{"formula": "Cu (copper)", "sg": "Fm3̄m", "case": "W_Cu + H_i defect complex, supercell, N_sites = 108", "xc": "r2SCAN", "W–H interatomic distance (most energetically favourable geometry identified) [Å]": 1.88}
{"formula": "product complex of the gas-phase abstraction WH2Cp2 + H → WHCp2 + H2", "case": "spin doublet", "xc": "ωB97X-D3(BJ)", "r(W–H) of the scissile bond [Å]": 3.32, "W–H Mayer BO (bond cleaved in the reaction)": 0.03, "H–H distance (bond formed in the reaction) [Å]": 0.76, "H–H Mayer bond order (bond formed in the reaction)": 0.97}
{"formula": "the gas-phase ligand exchange WOCl4 + SiH(CH3)3 → WH(O)Cl3 + SiCl(CH3)3", "xc": "ωB97X-D3(BJ)", "new W–H bond length in the first product [Å]": 1.69, "Mayer bond order between the newly bonded W and H atoms in the first product": 0.91, "charge on W in the first product from Hirshfeld population analysis [e]": 0.64, "r_Si–Cl (new bond in product 2) [Å]": 2.08, "Mayer bond order (MBO) of the newly formed Si–Cl bond in the second product": 1.09, "Hirshfeld charge of the silicon atom in the second product [e]": 0.39}
{"formula": "gas-phase ligand exchange WH2Cp2 + Al(CH3)3 → WH(CH3)Cp2 + AlH(CH3)2", "xc": "ωB97X-D3(BJ)", "W–H interatomic distance for the bond that reacts in the first reactant [Å]": 1.70, "Mayer bond order of the first reactant's reacting tungsten–hydrogen bond": 0.90, "Hirshfeld charge q_W in reactant 1 [e]": 0.17, "reacting Al-C bond distance in reactant 2 [Å]": 1.96, "Mayer bond order in reactant 2 of the Al–C bond involved in the reaction": 1.05, "charge on the aluminum centre in the second reactant by Hirshfeld partitioning [e]": 0.59}
{"formula": "transition state of the gas-phase abstraction WH2Cp2 + H → WHCp2 + H2", "case": "S = 1/2 pathway", "xc": "ωB97X-D3(BJ)", "W-H distance (breaking bond) [Å]": 1.97, "MBO of the breaking W–H bond": 0.29, "H···H distance (forming bond) [Å]": 0.84, "Mayer bond-order index for the developing H-H bond": 0.67}
{"formula": "the transition state of the gas-phase ligand exchange WH2Cp2 + SiH2Cl2 → WHCp2Cl + SiH3Cl", "case": "singlet path", "xc": "ωB97X-D3(BJ)", "W-H distance (breaking bond) [Å]": 2.23, "MBO of the breaking W–H bond": 0.24, "Si-Cl distance (breaking bond) [Å]": 2.48, "MBO of the breaking Si–Cl bond": 0.48, "length of the forming W–Cl bond [Å]": 3.06, "Mayer bond order (MBO) of the W–Cl bond being formed": 0.41}
{"formula": "gaseous WHCl4", "case": "name: tetrachlorohydridotungsten", "xc": "ωB97X-D3(BJ)", "W–H interatomic distance [Å]": 1.673, "shortest distance from the central tungsten atom to a ligand chlorine atom [Å]": 2.214, "maximum centre-to-ligand W–Cl distance [Å]": 2.276, "smallest angle subtended at tungsten by two bonded chlorine atoms [deg]": 92, "largest chlorine–tungsten–chlorine bond angle [deg]": 151, "Cl-W-H bond angle (min.) [deg]": 77}
{"formula": "gas-phase protolysis WH2Cp2 + HI → WHCp2I + H2", "xc": "ωB97X-D3(BJ)", "W–H interatomic distance for the bond that reacts in the first reactant [Å]": 1.70, "Mayer bond order of the first reactant's reacting tungsten–hydrogen bond": 0.90, "Hirshfeld charge q_W in reactant 1 [e]": 0.17, "reacting H-I bond distance in reactant 2 [Å]": 1.61, "Mayer bond order in reactant 2 of the H–I bond involved in the reaction": 0.99}
{"formula": "gaseous WH2Cl4", "case": "name: tetrachlorodihydridotungsten", "xc": "ωB97X-D3(BJ)", "tungsten–hydrogen distance (centre to ligand) [Å]": 1.659, "shortest distance from the central tungsten atom to a ligand chlorine atom [Å]": 2.246, "maximum centre-to-ligand W–Cl distance [Å]": 2.289, "smallest angle subtended at tungsten by two bonded chlorine atoms [deg]": 93, "largest chlorine–tungsten–chlorine bond angle [deg]": 164, "Cl-W-H bond angle (min.) [deg]": 81}